First-principles data

[PET-MAD-S 1.6 (machine-learned potential)] tetragonal Cu₃TiS₄ (I4̄2m), neutral vacant S site, 32-atom cell, chemical potentials of the pure elements: formation enthalpy = 2.64 eV
[DFT-r2SCAN] tetragonal Rh₂SrSiGe (P4/nmm), (110) surface, 4.2 Å thick: mean nearest-neighbor separation = 2.507 angstrom, vertical distance between the film's topmost and bottommost nuclei = 2.579 angstrom, minimum interatomic distance = 2.329 angstrom